Calculated properties

With vdW-DF3-opt1, we obtain for a Ni6BSn2(111) slab in Fm-3m, no. 225 (17.4 Å slab) a work function of 5.0 eV.